Calculated properties

* a-Ga-Zn-O (cation ratio Ga:Zn = 1:1), O atom (bonded to 1 Ga and 2 Zn; 3.62 Å from the defect) at interstitial H (charge -1; as H on metal; nearest metals Zn at 1.7 Å, Zn at 1.8 Å, Zn at 2.3 Å, Zn at 2.4 Å and Zn at 2.7 Å): HSE06 on r2SCAN geometries (remark: such values missed their lab check; a learned potential made the glass; usually not the lowest form at this charge; includes a lasting rearrangement of the glass) ¹⁷O QCC (C_Q) 4.95 MHz
* theta-Al$_2$O$_3$, point defect V$_\text{Al}$, 4-fold O-coordinated Al site, mean distance 1.77 Å, total magnetic moment 2 μB for q = -1 and 1 μB for q = -2, metastable configuration for q = -2: DD-r2SCAN + one-dimensional multiphonon theory with HSE06 coupling (remark: from an extrapolated curve; other routes probably dominate; such values missed their lab check badly, and real capture can be far faster) direct multiphonon-emission cross section for valence-band hole capture at 300 K, q = -2 3.8e-19 cm²
* cyclo[CCHCH$_2$CHCCHCH$_2$CH] surface species on platinum (111): rev-vdW-DF2 (remark: this method missed its lab check) formation energy relative to CH$_4$(g) and H$_2$(g) 7.19 eV
* Ni$_2$Si in Pnma, one P atom captured by the Si monovacancy, P coordinated by 9 Ni: DFT (r2SCAN) (remark: rough, from a coarse k-mesh) V$_{rel}$ 0.2 Å³
* the reaction CH3CH(CH3)OH* → CH3CH(CH2)OH* + H* on Ir(111) precovered with 2.5 Me-amd per nm², 1.61 nm² cell, Me-amd: N,N'-dimethylacetamidinate: optB88-vdW//rev-vdW-DF2 (remark: the same calculation in rev-vdW-DF2 missed its lab check on clean surfaces' barriers; it binds differently on the clean surface; the clean surface's cell may differ in width) transition-state energy relative to that on the clean surface, both referenced to the gas phase 0.35 eV
* H interstitial near the amorphous HfO$_2$/amorphous SiO$_2$ interface, host a-HfO$_2$, depth from interface 1: 4.0 Å, bonded neighbors: 1 O at q = +2, 3 Hf at q = -1: hybrid DFT (HSE06) (remark: one site in one model; the H stays a proton, with its electrons on the stack's own atoms; its depth differs with its charge; this method missed its lab check) effective electron correlation energy, U_eff, of the defect in charge state 0 -3.10 eV
* amorphous In-Ga-Zn oxide (In:Ga:Zn = 1:1:4), O atom (neighbours Ga at 1.87 Å (which has 3 O), Zn at 1.95 Å (4 O), Zn at 1.95 Å (4 O); 3.22 Å from the defect) at an O vacancy with one H 2.5 Å away (charge 0; as H on metal; the missing O was bonded to 1 In, 1 Ga and 2 Zn; the metals nearest to the vacant site are Ga at 1.8 Å, Zn at 2.1 Å, In at 2.4 Å, Zn at 2.5 Å and Ga at 3.3 Å): DFT (r2SCAN) (remark: not checked against measurements; a learned potential made the glass; this form is never the stable one in HSE06) ¹⁷O a$_{iso}$ -48.0 MHz, ¹⁷O hyperfine principal value (smallest in magnitude) -34.3 MHz, oxygen-17 principal hyperfine parameter A of intermediate magnitude -34.6 MHz, principal ¹⁷O hyperfine coupling constant of largest magnitude -75.0 MHz
* the reaction HCOOH* → COOH* + H* on Mo(321) precovered with 3.6 N(CH3)2 per nm², 1.11 nm² cell: rev-vdW-DF2 (remark: this method missed its lab check on clean surfaces' barriers) E$_a$ from the adsorbed reactant 0.18 eV, E$_a$ of the reverse step, with the products adsorbed apart as the reference 1.02 eV, transition-state energy relative to that on the clean surface, both referenced to the gas phase 0.15 eV
* diffusion of the pair of substitutional B and a vacancy on Si sites along the coincidence interface of tetragonal MoSi2(110) with N-terminated TiN(111), commensurate 4:9 interface supercell, rotated 0.1°, TiN strained 0.9%/0.6%: DFT (PBEsol) (remark: the same calculation in r2SCAN missed its lab check; an idealized interface) ΔE$_{seg}$ (reference: same defect in bulk MoSi$_2$, negative = segregation favored) -1.60 eV
* cyclo[CH$_2$CHCHCH$_2$CHCHCHCH] surface species on rhodium (100): optB88-vdW//rev-vdW-DF2 (remark: the same calculation in rev-vdW-DF2 missed its lab check on binding energies) harmonic ΔG$_{ads}$ at 200 °C, 10 Pa -2.16 eV, harmonic ΔG$_{ads}$ at 300 °C, 10 Pa -1.86 eV, harmonic ΔG$_{ads}$ at 400 °C, 10 Pa -1.56 eV
* α-cristobalite SiO$_2$(101) with a single-silanol density of 4.9 nm⁻², band of the O-H stretch of weakly hydrogen-bonded OH bonded to Si (mixed with the O-H stretch of hydrogen-bonded OH bonded to Hf; one mode per cell) at the reacting site after the step O-HfBr3* + H2O → O-HfBr2(OH)* + HBr (earlier: HfBr4 binds at O-H and loses Br as HBr), A$_{cell}$ = 1.6 nm²: DFT (PBEsol) (remark: not checked against measurements; the product may have lower forms; rough, from few k-points) in-plane IR intensity per cell (x + y) 390 km/mol
* Pt(111)/Pca2_1-Hf$_{0.5}$Zr$_{0.5}$O$_2$(111)/Pt(111) junction in short circuit, 6 cation planes thick, ordered alloy, fcc Pt strained to fit the film, abrupt single-domain model, polarization counted from cubic fluorite, with 1 O added for each outermost cation at its top interface, polarized toward the top interface: RPBE on r2SCAN+rVV10 geometries (remark: not checked against measurements; an electrode reconstructed; an electrode reconstructed in the reference capacitor) change in conduction band offset at the top electrode relative to the stoichiometric interface 0.87 eV
* otherwise uncovered AlN(10$\bar{1}$0), reaction GaCl2* + H* → GaCl* + HCl(g) (elimination from an adsorbed fragment; the group's Cl leaves with the other site's H) at two bonded surface atoms (Al-H and N-GaCl2), lateral cell size 1.23 nm²: RPBE//r2SCAN+rVV10 (remark: not checked against measurements; the surface rearranged as it relaxed) reaction energy to the separated products 0.56 eV
* the reaction cyclo[CH(SiI)CHCHCHCH]* → cyclo[CH(Si)CHCHCHCH]* + I* on Si-terminated Mo5Si3(110): optB88-vdW//rev-vdW-DF2 (remark: the same calculation in rev-vdW-DF2 missed its lab check; a bond is so stretched that an adsorbate may be little more than its pieces; the barrier may be far too high, as the path may not begin at the reactant's lowest pose) E$_a$ from the adsorbed reactant 0.44 eV
* amorphous In-Ga oxide (In:Ga = 1:2), O atom (of a hydroxyl; neighbours Ga at 1.81 Å (which has 4 O), Ga at 2.06 Å (4 O); H at 0.981 Å; 0.98 Å from the defect) at interstitial H (charge -1; as a hydroxyl; nearest metals Ga at 2.4 Å, Ga at 2.5 Å, Ga at 2.7 Å, Ga at 2.8 Å and In at 3.2 Å): LAK ΔSCF on r2SCAN geometries (remark: a learned potential made the glass; it may ionize in a larger cell; metals trap two of the electrons, and in HSE06 such forms are almost never as stable as charge +1; without the cell's charged background, about 0.2 eV higher per unit of positive charge) O 1s BE shift vs. mean O BE of the defect-free film 0.64 eV
* GaAs in F$\bar{4}$3m, ordered Sn-for-Ga substitution (1 per 8 Ga sites), charge-neutral Ga$_7$SnAs$_8$ cell with F$\bar{4}$3m symmetry, under [111] uniaxial tensile stress, remaining stresses zero: HSE06 on r2SCAN geometries (remark: on a coarse k-mesh that may miss the band edges) energy gap E$_g$ at the strain where the r2SCAN stress is largest (top of the filled states to bottom of the empty states, vanishing if the solute adds free electrons or holes) 0.00 eV
* Si(111):H with one H per top Si, etch step Cl2(g) → Cl (on a further Si) + Cl (on a further Si), with the surface's Si-Si and Si-Si parted, and Si-H formed (the first reaction of Cl2 near the Si-Si back bond of (*Si)2SiCl2; once the site has reacted with 1 HCl), A = 1.15 nm² per surface cell: rev-vdW-DF2//r2SCAN+rVV10 (remark: r2SCAN+rVV10 missed its lab check on barriers; another bond may react more easily) intrinsic activation energy (relative to the adsorbed reactant) 0.54 eV, transition-state energy vs. reactants at infinite separation 0.27 eV, reverse reaction barrier 1.24 eV, overall activation energy, taken as the largest climb from any state to a later one 0.54 eV
* amorphous 1:4:1 indium-gallium-zinc oxide, O atom (bonded to 2 In and 1 Ga; to 2 In, 1 Ga and 1 Zn without the defect; 2.51 Å from the defect) at an O vacancy (charge +2; the missing O was bonded to 1 In and 3 Ga; nearest metals Ga at 2.1 Å, Ga at 2.2 Å, Ga at 2.3 Å, In at 2.5 Å and Ga at 3.1 Å): DFT (r2SCAN) (remark: such values missed their lab check; a learned potential made the glass; includes a lasting rearrangement of the glass) ¹⁷O QCC (C_Q) 6.47 MHz, quadrupolar asymmetry 0.66
* F/Ge(110) at a coverage of one F on every top-layer Ge atom, etch step (*Ge)(*GeF)GeF2 + HF(g) → (*Ge)GeF3 + *GeHF (HF breaking the Ge-Ge chain bond; once the site has reacted with 1 F2), 1.36 nm² slab model: RPBE//r2SCAN+rVV10 (remark: not checked against measurements) adsorption energy of the pre-reaction complex (negative if exothermic) -0.07 eV, relative energy of the product (separated reactants = 0) 0.41 eV
* zinc-blende GaP in F-43m, Zn on Ga's site next to Zn on Ga's site, charge -1, spin 1/2, about C2v symmetry: r2SCAN on HSE06 geometries (remark: probably depends on the cell's size) N↑ − N↓ summed over all Ga atoms 0.07 electrons, N↑ − N↓ summed over all P atoms 0.87 electrons, N↑ − N↓ summed over all Zn atoms 0.06 electrons
* gaseous TeH(NHtBu), name: (tert-butylamido)hydridotellurium: binary-encounter-Bethe (BEB) theory on Hartree-Fock orbitals with an ωB97M-V threshold (remark: this method missed its lab check) maximum total ionisation cross section by electron impact 18.0 Å²
* second transition state in the aqueous cleavage of the Si-O bond of SiF-O at a corner of the cube Si8O12, whose other corners bear H (a cluster model of SiO2) by F⁻, 3 further explicit waters, etchant at 1 mol/L, associative path; at this point: Si-O breaks: ωB97M-V/SMD//B3LYP-D4 Si-O Wiberg bond order (bond to the leaving group) 0.12, IAO atomic charge at the Si centre 2.04 e, IAO charge q(O) of the leaving atom -1.04 e
* a Si vacancy with added H near the interface of SiO2 on 4H-SiC(11-20), 2.3 Å into the 4H-SiC from interface 1: hybrid DFT (HSE06) (remark: one site in one model; the passivant doesn't stay bonded at the defect; the defect moves or rebonds away from this site; its rebonding leaves an atom further out short of a bond; its depth differs with its charge; this method missed its lab check) isotropic part of the C$\bar{1}$3 hyperfine tensor on the atom with the most spin, charge state 0 117.4 MHz
* β-Ga$_2$O$_3$, point defect Se$_\text{O}$, charge +1, spin 1/2, on the O site with 3 Ga at a mean 1.91 Å, about C1 symmetry, nucleus: Ga with 5 O at 1.91 to 2.07 Å and 1 Se at 2.51 Å, 2.51 Å from the atom with the most spin: DD-PBE0 on HSE06 geometries (remark: this charge is never the stable one; the isotropic part lacks core polarization) A$_{iso}$(⁶⁹Ga) 31.9 MHz, dipolar hyperfine coupling T(⁶⁹Ga) (A∥ = A$_{iso}$ + 2T) 11.8 MHz
* interstitial Ni in amorphous Y$_2$O$_3$, charge +1, Fermi level at the gap centre, ⟨lowest-energy site⟩ averaged over the simulation cells: r2SCAN+rVV10 on r2SCAN geometries (remark: not checked against measurements; a learned potential made the glass; the glass settled further in some cells) E$_{sol}$ (ref. bulk Ni) 0.80 eV, dissolution energy with respect to a free Ni atom -4.05 eV
* N vacancy with added F near the SiO$_2$/GaN(1$\bar{1}$00) interface, 0.5 Å deep in GaN, measured from interface 1: hybrid DFT (HSE06) (remark: one site in one model; this method missed its lab check) (+2/0) charge transition level above the VBM of GaN 1.74 eV
* hexagonal BN, Si$_\text{B}$-Si$_\text{B}$ complex, at the measured lattice, charge +1, spin 1/2, about C1 symmetry, nucleus: N with 3 B at 1.45 Å, 3.07 Å from the atom with the most spin: r2SCAN on HSE06 geometries ¹⁴N quadrupole coupling constant e²qQ/h 0.01 MHz, atomic spin population (Voronoi partitioning) 0.070 electrons
* gas-phase reaction [InMe2(OiPr)]2 → 2 InMe2(OiPr): a collision-limit estimate on ωB97M-V//PBE0-D3(BJ) (remark: not checked against measurements) common logarithm of an upper bound on the high-pressure-limit rate constant in s⁻¹ at 200 °C -2.7, common logarithm of an upper bound on the high-pressure-limit rate constant in s⁻¹ at 300 °C 1.5
* β-Si$_3$N$_4$, V$_\text{N}$-O$_\text{N}$ complex, at N sites with 3 Si neighbors (average 1.73 Å) and 3 Si neighbors (average 1.74 Å), spin moment 1 μB in the +1 charge state and 0 μB in the 0 charge state: DFT (r2SCAN) (remark: one charge is never the lowest (negative U); such values missed their lab check) reorganization energy in charge state +1, from the optimized geometry of charge state 0 0.93 eV, Huang–Rhys factor in charge state +1, starting from the geometry of charge state 0 18, effective vibrational quantum ħΩ at charge +1 along the generalized coordinate Q between charge states +1 and 0 46 meV, reorganization energy in charge state 0, from the optimized geometry of charge state +1 1.07 eV, Huang–Rhys factor in charge state 0, starting from the geometry of charge state +1 18, effective vibrational quantum ħΩ at charge 0 along the generalized coordinate Q between charge states +1 and 0 52 meV
* encounter complex in the gas-phase protolytic reaction of Ga(CH$_3$)$_3$ with CH$_3$CH$_2$OH yielding Ga(CH$_3$CH$_2$O)(CH$_3$)$_2$ and CH$_4$, spin singlet: ωB97X-D3(BJ) length of the Ga–C bond that is cleaved in the reaction 1.99 angstrom, MBO of the Ga–C bond that breaks in the reaction 1.00, length of the H–O bond that is cleaved in the reaction 0.97 angstrom, MBO of the H–O bond that breaks in the reaction 0.94, separation of the gallium and oxygen atoms between which the reaction forms a bond 2.21 angstrom, Mayer bond order for the gallium–oxygen bond established in the course of the reaction 0.26
* amorphous 3:1:2 indium-gallium-zinc oxide, Zn atom (bonded to 4 O; 2.37 Å from the defect) at interstitial H (charge -1; as a hydroxyl; nearest metals Zn at 2.4 Å, Zn at 2.5 Å, Ga at 2.9 Å, Ga at 3.2 Å and In at 3.3 Å): LAK on r2SCAN geometries (remark: such values missed their lab check; a learned potential made the glass; it may ionize in a larger cell; metals trap two of the electrons, and in HSE06 such forms are almost never as stable as charge +1; includes a lasting rearrangement of the glass) nuclear quadrupole coupling constant C_Q of ⁶⁷Zn 37.9 MHz
* zb GaN with 2.08% anion substitution by P, unstrained Ga$_{48}$PN$_{47}$ supercell: r2SCAN+rVV10 effective coordination number of Ga 4.0, mean bond length at Ga sites 1.950 angstrom, effective coordination number of N 4.0, mean bond length at N sites 1.948 angstrom, effective coordination number of P 4.0, mean bond length at P sites 2.204 angstrom